Computed values

[r2SCAN] HfZrO4 (HZO) [P2_1/c]: mean atomic volume = 11 Å³/atom
[r2SCAN] Tl3TaO4 [Imm2]: mean atomic volume = 21 Å³/atom